| Crystal | System | Method | Remark | O 1s core-level binding energy shift relative to the O average in the defect-free film [eV] |
|---|---|---|---|---|
| amorphous InGaZnO4 cooled from the melt at 3 K/ps | O atom (neighbours In at 2.09 Å (which has 4 O), In at 2.16 Å (6 O), In at 2.17 Å (6 O), In at 2.39 Å (6 O)), non-defective cell, melt-quench realization 3 | LAK ΔSCF on r2SCAN geometries | not checked against measurements; a learned potential made the glass | -0.43 |